Computed values

Q: What does r²SCAN give for the AlZn4Ag5(112) surface in P4/mmm?
A: The surface energy γ is 1.0 J/m2.

Q: What does r²SCAN give for the Ga2Y5O2(121) surface in Imma?
A: The surface energy γ is 1.1 J/m2.

Q: What does r²SCAN give for the Ta8B11(001) surface in Imm2?
A: The surface energy γ is 3.9 J/m2.

Q: What does r2SCAN+rVV10 give for the Bi5Se5S2(101) surface in C2/m?
A: The surface energy γ is 0.4 J/m2.